Calculations on ZnMnAl4Se8 in C2 with r2SCAN meta-GGA yield a single-axis rms displacement u_rms (Zn, 0 K) of 0.049 Å, a single-axis rms displacement u_rms (Mn, 0 K) of 0.051 Å, a single-axis rms displacement u_rms (Al, 0 K) of 0.052 Å and a single-axis rms displacement u_rms (Se, 0 K) of 0.044 Å.
With r2SCAN meta-GGA, we obtain for cubic MgO2 (at 600 K) a median MFP of heat-carrying phonons of 14 nm, a median speed of heat-carrying phonons of 4.5 km/s and a thermal-conductivity-weighted median phonon lifetime of 3.5 ps.